## C3 Mo1 Si1 Ta1 (P3m1)
HSE06 hybrid DFT results
calculated bandgap energy: 0.00 eV